Calculated properties

formula, symmetry, theory, calculated band gap [eV]
Mg₃S₄Zn, No. 31, r2SCANh, 4.38